With PBEsol, we obtain for Bi2InGaO6 [P-6m2] an electron effective mass of 0.38 m_0.
With PBE, we obtain for ZnAl2S2Se2 [Cmm2] an electron effective mass of 0.22 m_0.
Calculations on γ-HMnO₂ (at 16 gigapascals) with MS2 yield an electron effective mass of 1.71 m_0.
With LDA, we obtain for orthorhombic MgGeV₂O₈ [Amm2] (remark: doubtful) an electron effective mass of 1.18 m_0.
Calculations on orthorhombic RbFeZr₂O₆ [Amm2] with PBEsol (remark: not the ground state; doubtful) yield an electron effective mass of 4.49 m_0.
With PBE, we obtain for Ga2AlN3 [P3m1] an electron effective mass of 0.21 m_0.
Calculations on trigonal SnSi₅C₆ [P3m1] (at 1.5 gigapascals) with PW91 yield an electron effective mass of 0.42 m_0.
With LAK, we obtain for orthorhombic BaHgGeSe₄ [Ama2] (+3.6% [001]/[010] shear strain) an electron effective mass of 0.47 m_0.
With r2SCAN, we obtain for monoclinic La₄Y₂O₉ [C2/m] (under biaxial strain of -1.5% in the (001) plane) an electron effective mass of 1.23 m_0.
With PBE, we obtain for ScTaO4 [P21] (-0.5% uniaxial strain along [100]) an electron effective mass of 2.20 m_0.
Calculations on trigonal Ge₃SSeTe [P3m1] with GLLB-SC yield an electron effective mass of 0.19 m_0.
With PW91, we obtain for cubic LuScAl₂O₆ [Fm-3m] an electron effective mass of 0.66 m_0.
With PBEsol, we obtain for ferroelectric LiTaO₃ (remark: doubtful) an electron effective mass of 0.93 m_0.
Calculations on monoclinic WMoS₂Se₂ [Pm] with PBE (remark: doubtful) yield an electron effective mass of 0.57 m_0.
With vdW-DF-cx, we obtain for orthorhombic ordered MoS₁.₅Te₀.₅ [Imm2] (at 4 gigapascals) (remark: doubtful) an electron effective mass of 0.61 m_0.
Calculations on AlGaP2 [P-4m2] with PBEsol (remark: doubtful) yield an electron effective mass of 0.35 m_0.
With PBEsol, we obtain for orthorhombic YGa₂N₃ [Immm] an electron effective mass of 0.12 m_0.
With GFN1-xTB (tight binding), we obtain for orthorhombic ordered W₀.₂₅Mo₀.₇₅S₂ [Pmm2] ((001) plane strained biaxially by +2.4%, remaining dimensions unchanged) (remark: doubtful: it relaxed to a cell whose proportions differ from the given one's by over 8%) an electron effective mass of 0.81 m_0.
With GLLB-SC, we obtain for tetragonal PbO an electron effective mass of 0.37 m_0.
Calculations on monoclinic Mg₂MnSe₃ [C2/m] (under biaxial strain of +2% in the (100) plane) with PBEsol (remark: doubtful) yield an electron effective mass of 0.34 m_0.
With PW91, we obtain for orthorhombic ordered Ge₀.₂₅Sn₀.₇₅O₂ [Pmmm] (remark: doubtful: the gap is so narrow that the bands may be inverted) an electron effective mass of 0.15 m_0.
With PBEsol, we obtain for tetragonal ordered Hf₀.₂₅Zr₀.₇₅O₂ [P-42m] an electron effective mass of 0.78 m_0.
Calculations on BaSrTi2O6 [P4/mmm] (-0.8% uniaxial strain along [110]) with PBEsol yield an electron effective mass of 0.56 m_0.
With mBJ, we obtain for Sc3InN4 [P21/m] an electron effective mass of 0.55 m_0.
Calculations on orthorhombic MnSO₄ [Cmcm] with PBE yield an electron effective mass of 1.96 m_0.
Calculations on a two-dimensional crystal of WSSe (uniaxial ΔL/L0 = +1% along the in-plane direction orthogonal to a shortest lattice vector) with PBEsol yield an electron effective mass of 0.38 m_0.
Calculations on beta-K2CO3 [C2/c] (+1.5% uniaxial strain along [010]) with PBE yield an electron effective mass of 0.60 m_0.
Calculations on trigonal ordered SnS₁.₇₅Se₀.₂₅ [P3m1] (under uniaxial strain of +3% in the [0001] direction) with PBE+D3(BJ) yield an electron effective mass of 0.38 m_0.
Calculations on In2GeSiO7 [Cm] (+2% biaxial strain in the (010) plane, other dimensions held) with PBEsol yield an electron effective mass of 0.28 m_0.
Calculations on orthorhombic Hf₂ZrTiO₈ [Pmm2] (at 1.5 gigapascals) with r2SCAN (remark: doubtful) yield an electron effective mass of 3.33 m_0.
Calculations on BaMoS4 [I41/a] (-3% uniaxial strain along [001], other dimensions held) with PBEsol (remark: doubtful: the result may have an error that comes from the set-up or the analysis) yield an electron effective mass of 1.46 m_0.
Calculations on 3C-SiC [F-43m] (under uniaxial strain of -1% in the [001] direction) with PBE (remark: doubtful: the result may have an error that comes from the set-up or the analysis) yield an electron effective mass of 0.30 m_0. When unstrained SiC (zincblende, F-43m) is measured, the electron mass is 0.31 m_e.